Simulation summary

## CsYZr<sub>2</sub>O<sub>6</sub> (P4/mmm)
PET-OMat-S (machine-learned potential) results
elastic stiffness c44: 45.75 GPa
Poisson's ratio (Voigt–Reuss–Hill average): 0.297
polycrystalline longitudinal elastic wave velocity v<sub>l</sub>: 6.503 km s⁻¹
speed of sound (shear waves, polycrystal): 3.494 km s⁻¹
elastic Debye temperature θ<sub>D</sub>: 477.1 K